Simulation summary

Compound & Symmetry & System & Theory & Remark & Result \\
\hline
gaseous MoCp(allyl)(CO) & - & name: (allyl)(carbonyl)(cyclopentadienyl)molybdenum & ωB97M-V//ωB97X-D3(BJ) & - & Mo 4d share of the extra electron's orbital in the relaxed anion 58 %; C 2p share of the extra electron's orbital in the relaxed anion 25 %; O 2p share of the extra electron's orbital in the relaxed anion 14 %; root-mean-square radius of the extra electron's orbital in the relaxed anion 1.8 Å \\
ZrSi2 & Cmcm & interstitial Si & r²SCAN & not checked against measurements & migration volume (along c) 3.6 Å³; Vineyard attempt frequency (along c) 7.9 THz; magnitude of the saddle's imaginary frequency (along c) 4.5 THz \\